TaNCl2* dissociation into TaCl2* and N* on the N-terminated ε-TaN(10-11) surface; rev-vdW-DF2 (remark: the saddle has no imaginary mode on a rigid slab); r(Ta···N) of the scissile bond in the transition structure 3.35 Å; net charge on the adsorbate at the saddle point (Bader partitioning) -0.93 e; ZPE correction to the forward barrier -0.03 eV
the reaction Ta((CH3)3CN)(N(CH3)2)2* → Ta((CH3)3CN)(N(CH3)2)* + N(CH3)2* on Si-terminated TaSi2(10-12); rev-vdW-DF2 (remark: the barrier may be too low, as DFT didn't follow the whole path); r(Ta···N) of the scissile bond in the transition structure 3.00 Å; rigid-slab imaginary frequency at the first-order saddle point, given as a positive number 16 cm^-1; net charge on the adsorbate at the saddle point (Bader partitioning) -1.01 e; ZPE correction to the forward barrier -0.02 eV